Computed values

| Crystal | Space group | Case | Theory | Remark | Magnetic moment per atom [μ_B/atom] | experiment |
|---|---|---|---|---|---|---|
| BaTaCoO6 | P312 | up-up-down spin configuration | optB86b-vdW | - | 0.1 | - |
| Ba3MgFe2O9 | P-3m1 | - | HSE06 hybrid DFT | - | 0.0 | - |
| TaIrCo4 | F-43m | (001)-plane biaxial strain: -1.5% | r2SCAN meta-GGA | - | 1.2 | - |
| Mo3Se2S2 | C2/m | with the lattice vectors of Bi3Se2S2 | SCAN+rVV10 | - | 1.4 | - |
| CrPd4Au3 | I4/mmm | spins alternating (110) planes | DFT (PBEsol) | - | 0.0 | - |
| CoNi5O8 | F-43m | (111) in-plane biaxial strain of +2%, no out-of-plane cell relaxation | r2SCAN meta-GGA | doubtful: the cells may be in different spin or electronic states, so their differences needn't come from the stated change | 0.7 | - |
| Ti3SnO | Pm-3m | - | r2SCAN meta-GGA | - | 0.7 | - |
| Co2InAg3Cu4 | Amm2 | - | r2SCAN+rVV10 | - | 0.4 | - |
| TiCo4Cu | F-43m | - | TM | doubtful | 0.8 | - |
| Ta2CrFeRu2 | C2/m | +4.5% [100] uniaxial strain | r2SCAN+rVV10 | doubtful | 0.1 | - |
| anti-ThCr2Si2-type Gd2BiO2 | - | - | DFT (PBEsol) | - | 2.8 | - |
| Ta5VCoSb | Pmm2 | - | r2SCAN meta-GGA | - | 0.3 | - |
| NbRu2CoAl2 | Pmma | - | AM05 | - | 0.0 | - |
| SmAsSe | P4/nmm | (001)-plane biaxial strain: -1.2% | DFT (PBEsol) | - | 1.7 | - |
| Mn6Si | R-3m | - | r2SCAN meta-GGA | doubtful | 1.0 | - |
| Co3Ni2 | P4/mmm | - | PBEsol+SOC | - | 1.2 | Co0.6Ni0.4 (alloy, Fm-3m): saturation moment per atom 1.33 μB |
| CaWMnP2 | I-4m2 | - | MVS | - | 0.6 | - |
| Rh4PdNi | Amm2 | - | r2SCAN meta-GGA | - | 0.8 | - |
| HfMnAu6 | C2/m | - | OFR2 | - | 0.5 | - |
| CoAuIn | Imma | - | r2SCAN meta-GGA | - | 0.4 | - |
| Ir3Co4 | Immm | - | DFT (PBEsol) | doubtful | 0.6 | - |
| Cu2InNiF8 | Cmmm | - | DFT-LDA | doubtful: the cells may be in different spin or electronic states, so their differences needn't come from the stated change | 0.2 | - |
| Sc2Co3Ir3B4 | P6/mmm | - | mBEEF | - | 0.1 | - |
| Ru5CoNi2 | I4/mmm | at a pressure of 4 GPa | OFR2 | - | 0.2 | - |